An oxygen–zirconium defect pair (O_{i}–Zr_{Hf}) in m-HfO2 (charge +1, spin 1/2, about C1 symmetry, nucleus: Hf with 8 O at 2.04 to 2.78 Å, 2.78 Å from the atom with the most spin) was studied in PBEsol on HSE06 geometries (remark: this charge is never the stable one; the isotropic part lacks core polarization), where its isotropic ¹⁷⁷Hf hyperfine coupling a equals 6.41 MHz and its axial ¹⁷⁷Hf hyperfine coupling b (A∥ = a + 2b) equals 2.43 MHz.